## AgBiTe₂ (silver bismuth telluride) (R3̄m)
HSE results
theoretical band-gap energy: 0.30 eV
expt.: AgBiTe2 (rocksalt (B1), Fm-3m): band gap = 0.3 eV

## CuTiSi (P6̄2m)
GGA-PBE results
E_form: -0.52 eV per atom